Simulation summary

Within r2SCAN, Hf3O3N2 [Cmcm] (remark: without LO-TO splitting) is found to have a top zone-centre optical mode of 733 cm⁻¹.